Pca2₁ ZrO<sub>2</sub> with Ba on 6.25% and Ta on 12.5% of the cation sites, stress-free, one quasi-random Zr26Ta4Ba2O64 cell, single domain, axis 1 the long one and 3 along the polarization as counted from fluorite; DFT-PBEsol (remark: not checked against measurements); piezoelectric constant d33: -2.3 pm/V; piezoelectric constant d31: -4.7 pm/V; piezoelectric constant d32: -4.7 pm/V; piezoelectric constant d15: -4.3 pm/V; piezoelectric constant d24: 8.1 pm/V; piezoelectric constant d33,f of a clamped film (along c): -5.29 pm/V
aqueous conversion of [Ge(H3SiO4)2(OH)4]²⁻ (octahedral, singlet, ligand bound by 2 O, protonated at O ×6) to [Ge(H2SiO4)2(OH)2]²⁻ (trigonal bipyramidal, singlet, ligand bound by 3 O, protonated at O ×4), balanced by liquid water; ligand, in any protonation state: silicate; LC-ωPBE-D3(BJ)/SMD//B3LYP-D4 with no outer waters (remark: not checked against measurements); standard Gibbs energy change at 25 °C: 0.6 kJ/mol
titanium disilicide in Fddd, vanadium substitutional on Si; DFT-r2SCAN (remark: not checked against measurements); solution energy (against bulk V and bulk Si): 1.16 eV
PtSSe (S-Pt-Se from the bottom) on HfS<sub>2</sub> bilayer midway between AbC AcB and AbC BaC stacking, sites lettered from the bottom, anions in capitals, strained to a common lattice; rev-vdW-DF2 (remark: not checked against measurements; sensitive to the choice of valence shells); energy relative to AbC AcB stacking: 19.52 meV per unit cell; interlayer spacing between the facing atomic planes: 3.040 Å
gaseous TeCl(NMe2), name: chloro(dimethylamido)tellurium; G0W0@ωB97X-D3(BJ)//ωB97X-D3(BJ); binding energy of occupied level 1 (counted from the highest, with levels of like energy grouped): 8.2 eV
amorphous GeSe, reaction Ge-Ge + NH3 → Ge-NH2 + H-Ge of one molecule with one Ge-Ge bond, at the bond with the lowest transition state found; r²SCAN+rVV10 (remark: barely checked against measurements; a learned potential made the glass; probably about 0.2 eV too low, to judge by coupled cluster on molecules); activation barrier (from the molecule's lowest state beside the bond): 1.11 eV
alpha-gallia, Si substitutional on O, with the pure elements as reservoirs; r²SCAN with HSE06 band edges (remark: an unsure finite-size correction; not checked against measurements); most stable charge with Fermi level in mid gap: 4 e
cubic zinc(II) sulfide, Cr substitutional on Zn, net spin 3 μB at charge +1 and 4 μB at charge 0; DD-r²SCAN + one-dimensional multiphonon theory with HSE06 coupling (remark: from an extrapolated curve; such values missed their lab check badly, and real capture can be far faster); direct multiphonon capture cross-section at 300 K (hole capture at charge 0): 2.1e-17 cm²